Task: estimate the r2SCAN+rVV10 with HSE06 band edges result for interstitial Sr in Sr3TeS2 (space group #71) (at the chemical potential limit most favorable to the defect) (remark: further charges may be stable).
Answer: formation energy with the Fermi level at midgap 1.61 eV

Task: estimate the hybrid DFT (HSE06) result for a C–Ge defect pair (C_Si–Ge_Si) in c-Si (remark: shallow levels aren't counted).
Answer: lowest-energy charge state throughout the bandgap 0 e

Task: estimate the DD-RSH-CAM result for B-site Si in tetragonal KBH4.
Answer: (+/0) defect level above the top of the valence band 6.98 eV, (+/0) defect level below the bottom of the conduction band 3.02 eV, (0/-) defect level above the top of the valence band 7.29 eV and (0/-) defect level below the bottom of the conduction band 2.71 eV

Q: What does r2SCAN with HSE06 band edges give for interstitial B in B (space group #58) (at the chemical potential limit most favorable to the defect) (remark: further charges may be stable)?
A: The formation energy with the Fermi level at midgap is 3.70 eV.

Q: What does DFT (r2SCAN) give for a (111)-oriented ZnBa2TeO6 surface (space group #225) (terminated by a half layer of Zn, with BaO3 beneath, from the bulk band edges)?
A: The E_vac − E_VBM is 5.02 eV.

Task: estimate the r2SCAN+rVV10 result for the (101) surface of PbSnS3 (space group Pnma) (ending in Pb over half a plane of S, S, PbS and Sn, from the bulk band edges).
Answer: E_vac − E_VBM 4.59 eV

Task: estimate the r2SCAN+rVV10 result for the (101) surface of Nd2Te3 (space group Pnma) (ending in Te over Te and NdTe, from the bulk band edges) (remark: 4f levels left out).
Answer: E_vac − E_VBM 5.32 eV

Task: estimate the DFT (r2SCAN) result for a random solid solution of Cu2Cd0.25Zn0.75GeSe4 (space group #121).
Answer: mean separation between nearest-neighbor cadmium and selenium atoms 2.65 Å and mean separation between nearest-neighbor zinc and selenium atoms 2.48 Å

Task: estimate the r2SCAN with HSE06 band edges result for Sc-site Mg in Sc2C3N6 (space group #167) (remark: further charges may be stable).
Answer: emission FWHM at 300 K for electron capture in charge state 0 0.56 eV

Task: estimate the r2SCAN with HSE06 band edges result for interstitial Ti in TiSr6O8 (space group #225) (remark: further charges may be stable).
Answer: number of singly occupied orbitals in the +4 charge state 0.00, number of singly occupied orbitals in the +3 charge state 1 and number of singly occupied orbitals in the +2 charge state 0.00

Q: What does DFT (r2SCAN) give for a (100)-oriented SnCdCu2Se2S2 surface (space group #42) (CdSnS2-terminated, with Cu2Se2 beneath)?
A: The work function is 5.13 eV.

Q: What does r2SCAN+rVV10 give for the (100) surface of B2S3 (space group P21/c) (ending in B over 2 S and B)?
A: The direction-averaged surface stress (tensile positive) is 0.0 N/m.

Task: estimate the r2SCAN+U result for a (01-15)-oriented Mn3ZnO7 surface (space group #148) (O-terminated, with O, Zn, O (out of MnO2), MnO (out of MnO2), Mn, O and MnO beneath, from the bulk band edges).
Answer: E_vac − E_VBM 7.74 eV

Task: estimate the r2SCAN+rVV10 result for the (0001) surface of 1T-ZrS2 (space group P-3m1) (ending in S over Zr, from the bulk band edges).
Answer: electron affinity (EA) 5.39 eV

Task: estimate the r2SCAN+U result for the (100) surface of Sr2FeO3F (space group P4/nmm) (ending in Sr2FeO3F over Sr2FeO3F).
Answer: local magnetic moment of the topmost Fe atoms 3.69 Bohr magnetons

Task: estimate the hybrid DFT (HSE06) result for an Al–F defect pair (Al_Hf–F_O) in ordered Hf0.5Zr0.5O2 (space group #7) (ordered mixed crystal).
Answer: complex binding energy (EF at midgap, positive means attraction) 0.58 eV, complex binding energy (EF at the CBM, positive means attraction) 0.33 eV and complex binding energy (neutral defects, positive means attraction) 4.80 eV